With ωB97M-V//ωB97X-D3(BJ), we obtain for the gas-phase dissociation Ru(PhEt)(cod)⁺ → Ru(cod)⁺ + PhEt (PhEt: ethylbenzene, cod: 1,5-cyclooctadiene) (remark: not checked against measurements) a fragmentation energy at 0 K of 2.74 eV.
Calculations on the gas-phase dissociation Mo(CO)4(CNMe)⁺ → Mo(CO)3(CNMe) + CO⁺ (CNMe: methyl isocyanide) with ωB97M-V//ωB97X-D3(BJ) (remark: not checked against measurements; far from the other functionals) yield a fragmentation energy at 0 K of 8.70 eV.
With ωB97M-V//ωB97X-D3(BJ), we obtain for the gas-phase dissociation TiCpMe3⁻ → TiCpMe2 + CH3⁻ (remark: not checked against measurements) a fragmentation energy at 0 K of 3.02 eV.
Calculations on the gas-phase reaction VF⁻ → V⁻ + F with ωB97M-V//ωB97X-D3(BJ) (remark: not checked against measurements) yield a fragmentation energy at 0 K of 6.04 eV.